Computed values

crystal, symmetry, system, theory, remark, result
barium vanadium nickel phosphide (BaVNiP₂), I4̄m2, -, MACE-MPA-0 (machine-learned potential), -, c44 42.35 GPa; Poisson's ratio ν_H in the Hill approximation 0.264; polycrystalline longitudinal sound velocity 5.039 km s⁻¹; shear sound speed (polycrystalline) 2.853 km s⁻¹; Debye temperature from elastic constants 350.2 K
Zr₆GeP₂, P6̄2m, -, PBEsol, -, computed band gap 0.0 eV
Sc₄Ag₂HgAl intermetallic, R3̄m, -, r2SCAN+SOC, -, enthalpy of formation -0.4 eV/atom
barium palladium chloride (BaPdCl₆), R3̄m, -, M05-2X, "doubtful: the run may have ended in a false, metastable or unconverged electronic or spin state", computed band gap 4.4 eV
Ag₂AlFeCl₆I₂, P1, no spin, LDA, -, computed band gap 0.0 eV
tin silicide (SnSi₃), Pmmn, -, HSEsol, -, computed band gap 0.7 eV
calcium lead hydride (Ca₃PbH₂), Cmcm, -, PBEsol, -, polycrystalline shear modulus in the Voigt-Reuss-Hill approximation 25.35 GPa; polycrystalline Young's modulus (Hill) 61.82 GPa; Poisson's ratio ν_H in the Hill approximation 0.219; polycrystalline longitudinal sound velocity 4.090 km s⁻¹; shear sound speed (polycrystalline) 2.452 km s⁻¹; Debye temperature from elastic constants 289.9 K
Pb₃SSeTe, Imm2, -, r2SCANh, -, computed band gap 0.9 eV
potassium cadmium tin iodide (K₂CdSnI₆), R3, -, PBEsol, -, electron effective mass 0.36 m_0
Sc2Te2ClBr, Cm, -, MS-PBEl, doubtful: it includes the strain energy of another functional's geometry, enthalpy of formation -1.5 eV/atom
As₂Sb₂Se₃Te₃, Pm, -, MACE-MPA-0 (machine-learned potential), doubtful: it relaxed to a cell whose proportions differ from the given one's by over 8%; without LO-TO splitting, highest Γ-point phonon frequency 227 1/cm
CoIn2, Fm-3m, on the lattice of PdIn2, AM05, -, magnetization M 0.0 μB per atom